Simulation summary

With DD-r²SCAN, we obtain for the Si vacancy in 4H-SiC (lowest-energy configuration for each charge state) (remark: not checked against measurements) a lowest principal value of the elastic dipole (positive if it expands the crystal) (charge -1, Fermi level at the valence band top) of 2.3 eV, a middle principal value of the elastic dipole (positive if it expands the crystal) (charge -1, Fermi level at the valence band top) of 2.3 eV and a highest principal value of the elastic dipole (positive if it expands the crystal) (charge -1, Fermi level at the valence band top) of 6.2 eV.